r²SCAN gives rhombohedral Pb4AlV3O13 (R3m) a net moment of 0.00 μB per atom.

AM05 predicts that trigonal Mn2BiCl (P3m1) has a net moment of 0.00 μB per atom.

TPSS predicts that rhombohedral PbFe2HfO6 (R3) has a net moment of 0.00 μB per atom.

r²SCAN predicts that Mn2SWO7 (P21) has a net moment of 0.00 μB per atom.

GGA-PBEsol predicts that rhombohedral NbV2MoO6 (R3) (remark: doubtful) has a net moment of 0.28 μB per atom.

GGA-PBE gives cubic Fe3PdN (Pm-3m) (+1.2% biaxial strain in the (001) plane) a net moment of 1.66 μB per atom.

r²SCAN predicts that Cu2NiAl (F-43m) (on the lattice of Cu2NiSn) has a net moment of 0.00 μB per atom.

r²SCAN predicts that cubic cobalt (Fm-3m) has a net moment of 1.82 μB per atom. Measurements on it find a saturation moment per atom of 1.7 μB (fcc, approximate value).

GGA-PBEsol gives orthorhombic Hf3V2N5 (Immm) a net moment of 0.25 μB per atom.

GGA-PBEsol gives MnS (P63/mmc) (at 2.5 GPa) a net moment of 0.00 μB per atom.

PBE+U predicts that tetragonal EuZn2GaGe (P4/nmm) has a net moment of 1.40 μB per atom.

PBE+D3(BJ) predicts that CdCl2-type NiCl2 (R-3m) (at 4.5 GPa) has a net moment of 0.67 μB per atom.

GGA-PBEsol predicts that TiCo2 (P63/mmc) has a net moment of 0.27 μB per atom.

LDA predicts that kagome LuMn6Sn6 has a net moment of 0.91 μB per atom.

GGA-PBE gives monoclinic Fe3Co2 (C2/m) (+1% biaxial strain in the (010) plane) a net moment of 2.27 μB per atom.

LDA gives RuSbBr6 (P-31m) (on the lattice of RuIrBr6) (remark: doubtful: the smearing may have much effect on the result) a net moment of 0.00 μB per atom.